Calculated properties

crystal, space group, case, method, remark, result
coesite (SiO2), -, "Al on the Si site (Al_{Si}), site 8f at 0.22 0.41 0.46", r2SCAN with HSE06 band edges, further charges may be stable, unpaired-electron count n_unp at a net charge of 0 1; unpaired-electron count n_unp at a net charge of -1 0.00
Ag2HgGeS4, "Pc, monoclinic", Fe on the Ge site (Fe_{Ge}), r2SCAN with HSE06 band edges, further charges may be stable, unpaired-electron count n_unp at a net charge of -1 5
Sc2WO6, "P42/mnm, tetragonal", Sc interstitial (Sc_{i}), r2SCAN with HSE06 band edges, further charges may be stable, unpaired-electron count n_unp at a net charge of +3 0.00; unpaired-electron count n_unp at a net charge of +2 1; unpaired-electron count n_unp at a net charge of +1 0.00
In2TeSe4, "I4/m, tetragonal", antisite Se on the In sublattice (Se_{In}), r2SCAN+rVV10 with HSE06 band edges, further charges may be stable, unpaired-electron count n_unp at a net charge of +1 0.00; unpaired-electron count n_unp at a net charge of 0 1; unpaired-electron count n_unp at a net charge of -1 0.00
La2MgNiO6, R-3, Zr on La's site, r2SCAN with HSE06 band edges, further charges may be stable, unpaired-electron count n_unp at a net charge of +1 0.00; unpaired-electron count n_unp at a net charge of 0 1
BaMgO2, "P4/nmm, tetragonal", Mn on the Mg site (Mn_{Mg}), r2SCAN with HSE06 band edges, -, unpaired-electron count n_unp at a net charge of +3 2; unpaired-electron count n_unp at a net charge of +2 3; unpaired-electron count n_unp at a net charge of +1 4; unpaired-electron count n_unp at a net charge of 0 5
TaI2Cl3, "P-1, triclinic", "O on the Cl site (O_{Cl}), site 2i at 0.1 0.78 0.61", r2SCAN+rVV10 with HSE06 band edges, -, unpaired-electron count n_unp at a net charge of +1 0.00; unpaired-electron count n_unp at a net charge of 0 1; unpaired-electron count n_unp at a net charge of -1 0.00
C10H12La2O16, "P21/c, monoclinic", "N on the O site (N_{O}), site 4e at 0.03 0.7 0.1", r2SCAN+rVV10 with HSE06 band edges, -, unpaired-electron count n_unp at a net charge of +1 0.00; unpaired-electron count n_unp at a net charge of 0 1; unpaired-electron count n_unp at a net charge of -1 0.00